First-principles data

With r2SCAN+rVV10, we obtain for Cs3InI4 in Cmmm an average partial charge on cesium by Bader partitioning of 0.81 e, an average partial charge on indium by Bader partitioning of 0.66 e and an average partial charge on iodine by Bader partitioning of -0.77 e.